DFT-PBEsol predicts that TiRu2AgAl2 [Cmmm] (remark: without LO-TO splitting) has a top optical phonon of 341 cm⁻¹.
MACE-MPA-0 (machine-learned potential) gives rhombohedral ordered ZnS0.8Se0.2 [R3m] (remark: without LO-TO splitting) a top optical phonon of 312 cm⁻¹.
r2SCAN+D4 predicts that Cs5AgI4 [I4/mmm] (remark: without LO-TO splitting) has a top optical phonon of 73 cm⁻¹.
DFT-PBEsol gives Cs2OsO2F4 [C2/m] (-2.4% uniaxial strain along [001]) (remark: without LO-TO splitting) a top optical phonon of 928 cm⁻¹.
DFT-PBEsol gives rhombohedral ordered Cd0.8Zn0.2S0.2Se0.8 [R3m] (remark: without LO-TO splitting) a top optical phonon of 280 cm⁻¹.
DFT-r2SCAN gives monoclinic PbCO2Cl [C2/m] (-2% isotropic strain within the (010) plane) (remark: without LO-TO splitting) a top optical phonon of 1651 cm⁻¹.
HISS gives Li2PtSn [F-43m] (remark: without LO-TO splitting) a top optical phonon of 395 cm⁻¹.
DFT-PBEsol predicts that orthorhombic MnPd [Cmmm] (remark: not the ground state; without LO-TO splitting) has a top optical phonon of 243 cm⁻¹.
HISS gives tetragonal AuRhCu2 [P4/mmm] (remark: doubtful: it relaxed to a cell whose proportions differ from the given one's by over 8%; without LO-TO splitting) a top optical phonon of 231 cm⁻¹.
DFT-PBEsol predicts that LaSc5O9 [Cm] (-2.4% uniaxial strain along [010]) (remark: without LO-TO splitting) has a top optical phonon of 674 cm⁻¹.
DFT (LDA) predicts that YSc4AlN6 [P-3m1] (remark: without LO-TO splitting) has a top optical phonon of 675 cm⁻¹.
DFT-r2SCAN gives rhombohedral ordered Mg0.25Hg0.25Zn0.5S [R3m] (+1.2% isotropic strain within the (0001) plane) (remark: without LO-TO splitting) a top optical phonon of 377 cm⁻¹.